Crystal & Symmetry & Theory & Result & measured \\
\hline
CuRuCo4Ni4 & P2/m & HSEsol & volume 11 Å³ per atom & - \\
VSnTaS$_6$ & P3m1 & HSE06 & density of states within about 0.2 eV of the Fermi level 0.242 states/eV per atom; spin polarisation near the Fermi level 35.54 %; largest spin moment on one atom 1.189 μB & - \\
RbCs$_2$NbO$_4$ & I$\bar{4}$2m & r²SCAN & bulk modulus 29 GPa & - \\
Ca$_2$Nb$_2$O$_7$ & C2/m & GGA-PBEsol & mean electronic relative permittivity 3.617; long-wavelength refractive index (mean over directions) 1.902 & Ca2Nb2O7 (phase not stated): refractive index = 1.97 (single crystal, least principal value) \\